First-principles data

Q: What does r²SCAN+rVV10 on rev-vdW-DF2 geometries give for an ordered monolayer of the thiol C10H5F17S (R-SH → RS* + ½ H2, R = 1H,1H,2H,2H-perfluorodecyl) on bare θ-TaN(0001), ending in Ta (2.69 molecules per nm², 1 per cell) (remark: this kind of calculation missed its lab check; such changes were mostly too negative)?
A: The change in work function on coating is -0.85 eV.

Q: What does optB88-vdW on rev-vdW-DF2 geometries give for an ordered monolayer of the thiol C8H18S (R-SH → RS* + ½ H2, R = octyl) on clean (110) facet of RuAl (grafting density 3.99 molecules/nm², 1 per simulation cell) (remark: this kind of calculation missed its lab check; r2SCAN+rVV10's magnetism here may be an artefact; such changes were mostly too negative; noisy by about 0.05 eV)?
A: The change in work function on coating is -1.20 eV.

Q: What does B3LYP-D4/C-PCM give for the first intermediate on the H₃O⁺ acid-hydrolysis route for aqueous cleavage of the Ge–O bond of Ge(OH)₃–OGe(OH)₃ (cluster model of GeO₂) (6 further explicit waters, etchant at 1 mol/L, associative path; at this point: adduct)?
A: The Ge-O distance (bond to the leaving group) is 1.781 Å.

Q: What does LAK ΔSCF on r²SCAN geometries give for a Ti atom (bonded to 1 O at 2.15 Å, 1 C at 2.15 Å, 1 B at 2.23 Å and 2 Al at 2.78 to 2.88 Å; bonded to the added B; in the electrode's outer plane) at interstitial B (0.6 Å outside the electrode's outer plane) in a stack of Ti₃AlC–monoclinic HfO₂–Ti₃AlC junction with all three layers (001)-oriented (remark: atoms' shifts narrowly missed their lab check; one small model of the interface; the stack's own moments are left out)?
A: The core-level Ti 2p3/2 binding energy (from the Fermi level, calibrated to one measured line) is 454.41 eV and the core-level Ti 2p binding-energy shift (relative to the mean line inside the electrode without the defect) is 0.30 eV.

Q: What does r²SCAN give for Mg substituting for Si at the coincidence interface of Si-terminated CoSi2(111) with Ta-terminated WC-type TaN(0001) (substituting on the most open Si site, one solute atom per 0.86 nm², matched at 7:12 surface cells, rotated by 10.9°, TaN strained by -2.2% and -2.2%) (remark: not checked against measurements; an idealized interface, with no sites tried inside the TaN)?
A: The segregation energy from a substitutional site in bulk CoSi2 (negative if bound) is 0.93 eV.

Q: What does RPBE on r²SCAN geometries give for vacancy-mediated iridium diffusion in Ni₂Si (dinickel silicide) (Pnma) (Ni-substitutional, in a pair with V_Ni, axes chosen so that c > a > b) (remark: not checked against measurements)?
A: The solute-vacancy binding energy (positive if they attract) is 0.18 eV.

Task: estimate the r²SCAN result for a Ga atom (bonded to 4 O; 3.11 Å from the defect) at an O vacancy with one H 3.0 Å away (charge -1; as H on metal; the missing O was bonded to 1 In and 2 Zn; the metals nearest to the vacant site are In at 1.5 Å, Zn at 1.7 Å, Zn at 2.6 Å, Ga at 3.1 Å and Zn at 3.1 Å) in amorphous In-Ga-Zn oxide (In:Ga:Zn = 1:1:4) (remark: such values missed their lab check; a learned potential made the glass; metals trap two of the electrons, and in HSE06 such forms are almost never as stable as charge +1).
Answer: quadrupole coupling C_Q of ⁷¹Ga 22.3 MHz and field-gradient asymmetry η 0.19

Task: estimate the r²SCAN result for an O atom (bonded to 4 In; 2.89 Å from the defect) at interstitial H (charge -1; as a hydroxyl; nearest metals In at 2.4 Å, Ga at 2.4 Å, In at 2.6 Å, In at 2.6 Å and In at 3.1 Å) in amorphous InGaO_x (In/Ga = 2/1) (remark: not checked against measurements; a learned potential made the glass; metals trap two of the electrons, and in HSE06 such forms are almost never as stable as charge +1; includes a lasting rearrangement of the glass; without the cell's charged background, about 0.2 eV higher per unit of positive charge; with the core hole its sign may differ).
Answer: initial-state O 1s binding-energy shift (relative to its element's mean in the defect-free film) 0.55 eV and initial-state O 1s binding-energy shift (relative to the same atom without the defect) 0.14 eV